With a collision-limit estimate on CCSD(T)//PBE0-D3(BJ) with Lindemann falloff, we obtain for the gas-phase reaction IrH(PF3)4 → IrH(PF3)3 + PF3 (remark: not checked against measurements) a log10(k_max / s⁻¹) at 300 °C in 100 Pa N2, with k_max an upper bound on the rate constant of 5.6. With a collision-limit estimate on ωB97M(2)//PBE0-D3(BJ) with Lindemann falloff, we obtain for the gas-phase reaction Al(CH3CH(CH2)CH3)2(MeCp) → Al(CH3CH(CH2)CH3)(CH3CHCH2)(MeCp) + CH3 (remark: not checked against measurements) a log10(k_max / s⁻¹) at 300 °C in 100 Pa N2, with k_max an upper bound on the rate constant of -12.1. With a collision-limit estimate on PBE0-D3(BJ) with Lindemann falloff, we obtain for the gas-phase reaction Hhfac → hfac + H (Hhfac: hexafluoroacetylacetone (enol), hfac: hexafluoroacetylacetonate) (remark: not checked against measurements) a log10(k_max / s⁻¹) at 300 °C in 100 Pa N2, with k_max an upper bound on the rate constant of -20.1. Calculations on the gas-phase reaction Rh(C2H4)2(acac) → Rh(C2H4)(acac) + C2H4 (acac: acetylacetonate) with a collision-limit estimate on PBE0-D3(BJ) with Lindemann falloff (remark: not checked against measurements) yield a log10(k_max / s⁻¹) at 300 °C in 100 Pa N2, with k_max an upper bound on the rate constant of 3.3. With a collision-limit estimate on PBE0-D3(BJ) with Lindemann falloff, we obtain for the gas-phase reaction Mo(CH2CHCH2)Cp(CO)2 → MoCp(CO)2 + CH2CHCH2 (remark: not checked against measurements; a ground state's spin is unsure) a log10(k_max / s⁻¹) at 300 °C in 100 Pa N2, with k_max an upper bound on the rate constant of -9.5. Calculations on the gas-phase reaction SiHBr3 → SiBr3 + H with a collision-limit estimate on PBE0-D3(BJ) with Lindemann falloff (remark: not checked against measurements) yield a log10(k_max / s⁻¹) at 300 °C in 100 Pa N2, with k_max an upper bound on the rate constant of -16.0. Calculations on the gas-phase reaction CH2CHI → CH2CH + I with a collision-limit estimate on r²SCAN-D4//PBE0-D3(BJ) with Lindemann falloff (remark: not checked against measurements) yield a log10(k_max / s⁻¹) at 300 °C in 100 Pa N2, with k_max an upper bound on the rate constant of -9.1. Calculations on the gas-phase reaction MoOCl3 → MoOCl2 + Cl with a collision-limit estimate on r²SCAN-D4//PBE0-D3(BJ) with Lindemann falloff (remark: not checked against measurements) yield a log10(k_max / s⁻¹) at 300 °C in 100 Pa N2, with k_max an upper bound on the rate constant of -15.8. Calculations on the gas-phase reaction Al(CH3CH(CH2)CH3)2(MeCp) → Al(CH3CH(CH2)CH3)(MeCp) + CH3CH(CH2)CH3 with a collision-limit estimate on ωB97M-V//PBE0-D3(BJ) with Lindemann falloff (remark: not checked against measurements) yield a log10(k_max / s⁻¹) at 300 °C in 100 Pa N2, with k_max an upper bound on the rate constant of -8.4. With a collision-limit estimate on r²SCAN-D4//PBE0-D3(BJ) with Lindemann falloff, we obtain for the gas-phase reaction IrCl(CO)3 → Ir(CO)3 + Cl (remark: not checked against measurements) a log10(k_max / s⁻¹) at 300 °C in 100 Pa N2, with k_max an upper bound on the rate constant of -17.3. With a collision-limit estimate on PBE0-D3(BJ) with Lindemann falloff, we obtain for the gas-phase reaction CHCCHCHCHO → CHCHCCH + HCO (remark: not checked against measurements) a log10(k_max / s⁻¹) at 300 °C in 100 Pa N2, with k_max an upper bound on the rate constant of -18.2. With a collision-limit estimate on ωB97M-V//PBE0-D3(BJ) with Lindemann falloff, we obtain for the gas-phase reaction Al(CH3O)I2 → Al(CH3O)I + I (remark: not checked against measurements) a log10(k_max / s⁻¹) at 300 °C in 100 Pa N2, with k_max an upper bound on the rate constant of -13.3. With a collision-limit estimate on PBE0-D3(BJ) with Lindemann falloff, we obtain for the gas-phase reaction Al(CH3CH(CH3)O)I2 → Al(CH3CH(CH3)O)I + I (remark: not checked against measurements) a log10(k_max / s⁻¹) at 300 °C in 100 Pa N2, with k_max an upper bound on the rate constant of -12.7. With a collision-limit estimate on PBE0-D3(BJ) with Lindemann falloff, we obtain for the gas-phase reaction Al(C2H5)2(MeCp) → Al(C2H5)2 + MeCp (remark: not checked against measurements) a log10(k_max / s⁻¹) at 300 °C in 100 Pa N2, with k_max an upper bound on the rate constant of -8.5. With a collision-limit estimate on r²SCAN-D4//PBE0-D3(BJ) with Lindemann falloff, we obtain for the gas-phase reaction Al(CH3)2F → Al(CH3)2 + F (remark: not checked against measurements) a log10(k_max / s⁻¹) at 300 °C in 100 Pa N2, with k_max an upper bound on the rate constant of -43.1. Calculations on the gas-phase reaction TaF5 → TaF4 + F with a collision-limit estimate on CCSD(T)//PBE0-D3(BJ) with Lindemann falloff (remark: not checked against measurements) yield a log10(k_max / s⁻¹) at 300 °C in 100 Pa N2, with k_max an upper bound on the rate constant of -35.4. With a collision-limit estimate on PBE0-D3(BJ) with Lindemann falloff, we obtain for the gas-phase reaction SiH3OCH(CH2N(CH3)2)(CH3) → SiH3OCH(CH2NCH3)(CH3) + CH3 (remark: not checked against measurements) a log10(k_max / s⁻¹) at 300 °C in 100 Pa N2, with k_max an upper bound on the rate constant of -9.1. Calculations on the gas-phase reaction NbOCl3 → NbCl3 + O with a collision-limit estimate on ωB97M-V//PBE0-D3(BJ) with Lindemann falloff (remark: not checked against measurements) yield a log10(k_max / s⁻¹) at 300 °C in 100 Pa N2, with k_max an upper bound on the rate constant of -46.8. Calculations on the gas-phase reaction AlH(CH3)2 → AlH(CH3) + CH3 with a collision-limit estimate on CCSD(T)//PBE0-D3(BJ) with Lindemann falloff (remark: not checked against measurements) yield a log10(k_max / s⁻¹) at 300 °C in 100 Pa N2, with k_max an upper bound on the rate constant of -13.4. Calculations on the gas-phase reaction MoOCl2 → MoCl2 + O with a collision-limit estimate on ωB97M-V//PBE0-D3(BJ) with Lindemann falloff (remark: not checked against measurements) yield a log10(k_max / s⁻¹) at 300 °C in 100 Pa N2, with k_max an upper bound on the rate constant of -43.2. With a collision-limit estimate on ωB97M(2)//PBE0-D3(BJ) with Lindemann falloff, we obtain for the gas-phase reaction RhCp(CO)2 → Rh(CO)2 + Cp (remark: not checked against measurements; far from the other functionals) a log10(k_max / s⁻¹) at 300 °C in 100 Pa N2, with k_max an upper bound on the rate constant of -17.1. With a collision-limit estimate on ωB97M-V//PBE0-D3(BJ) with Lindemann falloff, we obtain for the gas-phase reaction AlH2(CH3CH(CH3)O) → AlH2 + CH3CH(CH3)O (remark: not checked against measurements) a log10(k_max / s⁻¹) at 300 °C in 100 Pa N2, with k_max an upper bound on the rate constant of -26.2. Calculations on the gas-phase reaction MoI4 → MoI3 + I with a collision-limit estimate on ωB97M-V//PBE0-D3(BJ) with Lindemann falloff (remark: not checked against measurements; unsure, as CCSD(T) disagrees) yield a log10(k_max / s⁻¹) at 300 °C in 100 Pa N2, with k_max an upper bound on the rate constant of -2.7. With a collision-limit estimate on ωB97M-V//PBE0-D3(BJ) with Lindemann falloff, we obtain for the gas-phase reaction CF2CCHCCF → CF2CCCCF + H (remark: not checked against measurements) a log10(k_max / s⁻¹) at 300 °C in 100 Pa N2, with k_max an upper bound on the rate constant of -14.7. With a collision-limit estimate on ωB97M-V//PBE0-D3(BJ) with Lindemann falloff, we obtain for the gas-phase reaction CH3NH2 → CH3 + NH2 (remark: not checked against measurements) a log10(k_max / s⁻¹) at 300 °C in 100 Pa N2, with k_max an upper bound on the rate constant of -16.6. Calculations on the gas-phase reaction AlBrI2 → AlI2 + Br with a collision-limit estimate on ωB97M(2)//PBE0-D3(BJ) with Lindemann falloff (remark: not checked against measurements) yield a log10(k_max / s⁻¹) at 300 °C in 100 Pa N2, with k_max an upper bound on the rate constant of -22.7. Calculations on the gas-phase reaction CH2CHNH2 → CH2CHNH + H with a collision-limit estimate on ωB97M-V//PBE0-D3(BJ) with Lindemann falloff (remark: not checked against measurements) yield a log10(k_max / s⁻¹) at 300 °C in 100 Pa N2, with k_max an upper bound on the rate constant of -17.5. Calculations on the gas-phase reaction Al(CH3CH(CH2)CH3)2(CH2CHCH2) → Al(CH3CH(CH2)CH3)(CH2CHCH2)(CH3CHCH2) + CH3 with a collision-limit estimate on ωB97M-V//PBE0-D3(BJ) with Lindemann falloff (remark: not checked against measurements) yield a log10(k_max / s⁻¹) at 300 °C in 100 Pa N2, with k_max an upper bound on the rate constant of -10.1. With a collision-limit estimate on ωB97M-V//PBE0-D3(BJ) with Lindemann falloff, we obtain for the gas-phase reaction Al(C2H5)Br2 → Al(CH2)Br2 + CH3 (remark: not checked against measurements) a log10(k_max / s⁻¹) at 300 °C in 100 Pa N2, with k_max an upper bound on the rate constant of -13.3. With a collision-limit estimate on ωB97M-V//PBE0-D3(BJ) with Lindemann falloff, we obtain for the gas-phase reaction cyclo[C(O)CH2CHCHCHCHCHCH] → cyclo[C(O)CH2CHCHCHCHCCH] + H (remark: not checked against measurements; a species has a lower, rearranged form) a log10(k_max / s⁻¹) at 300 °C in 100 Pa N2, with k_max an upper bound on the rate constant of -20.1. Calculations on the gas-phase reaction MoOI2 → MoOI + I with a collision-limit estimate on ωB97M-V//PBE0-D3(BJ) with Lindemann falloff (remark: not checked against measurements) yield a log10(k_max / s⁻¹) at 300 °C in 100 Pa N2, with k_max an upper bound on the rate constant of -13.4. With transition-state theory on ωB97M(2)//PBE0-D3(BJ) with Lindemann falloff, we obtain for the gas-phase reaction Sc(N(CH3)2)3 → Sc(CH3NCH2)(N(CH3)2) + HN(CH3)2 (remark: the same calculation in ωB97M-V missed its lab check on main-group rates; the saddle lies below the separated products) a log10(k_max / s⁻¹) at 300 °C in 100 Pa N2, with k_max an upper bound on the rate constant of -3.5.